{"compound": "KVF2Cl2", "space_group": "P4/mmm", "method": "r²SCAN", "DOS near EF (about ±0.2 eV) [states/eV per atom]": 0.366, "spin polarization near the Fermi level [%]": 100, "highest spin magnetic moment among all atomic sites [Bohr magnetons]": 1.856}
{"compound": "Mg2Sc3MnS8", "space_group": "R-3m", "method": "rMS-RPBEl", "magnetic moment [μB per atom]": 0.29}
{"compound": "ZrGa2-type TiAl2", "system": "at 1.5 GPa", "method": "r2SCAN-L", "DOS near EF (about ±0.2 eV) [states/eV per atom]": 0.425}
{"compound": "Sr2LaInTe4", "space_group": "P2/m", "method": "PBEsol+D3", "E_form [eV/atom]": -1.41}